{"formula": "borosilicate glass with an atomic ratio B:Si = 4:15 (modeled as Si₃₀B₈O₇₂)", "case": "reaction Si-O + HCl → Si-Cl + H-O of one molecule with one Si-O bond, at one 1.62 Å bond picked for a low transition state, with the attacked Si bonded to 4 O, and the leaving O to 1 B and 1 Si at an angle of 136° to the bond, at the transition state", "xc": "r2SCAN+rVV10", "remark": "the glass is a bond-switching model", "Bader charge on Si at the site of attack [e]": 3.16, "net atomic charge of the leaving O from Bader analysis [e]": -1.46, "AIM charge on the chlorine atom from the reactant molecule [e]": -0.74, "AIM charge on the hydrogen atom being transferred [e]": 0.65}
{"formula": "amorphous In-Ga-Zn oxide (In:Ga:Zn = 2:3:1)", "case": "O atom (bonded to 1 In and 2 Ga; 2.33 Å from the defect) at an O vacancy with one H 2.9 Å away (charge -1; as H on metal; the missing O was bonded to 1 In and 2 Ga; the metals nearest to the vacant site are Ga at 1.4 Å, Ga at 1.6 Å, In at 2.2 Å, Ga at 2.8 Å and Ga at 3.5 Å)", "xc": "r²SCAN", "remark": "not checked against measurements; a learned potential made the glass; metals trap two of the electrons, and in HSE06 such forms are almost never as stable as charge +1; without the cell's charged background, about 0.2 eV higher per unit of positive charge; with the core hole its sign may differ", "initial-state chemical shift of the O 1s binding energy from its mean in the defect-free film [eV]": 0.07, "initial-state O 1s core-level binding energy shift relative to the same atom in the defect-free structure [eV]": 0.00}